Formula & Case & Theory & Remark & Band position (harmonic approximation) [cm^-1] \\
\hline
α-cristobalite SiO$_{2}$(101) slab bearing 4.9 single silanols (≡Si-OH) per square nanometer of surface & band of the torsion of SeH bonded to Hf (one mode per cell) at the reacting site after the step O-HfCl3* + H2Se → O-HfCl2(SeH)* + HCl (earlier: HfCl4 binds at O-H and loses Cl as HCl), cell area 1.6 nm² & HSE06-D3(BJ) & such values missed their lab check in r2SCAN+rVV10; the product may have lower forms; less sure, as it couples to atoms that were held & 305 \\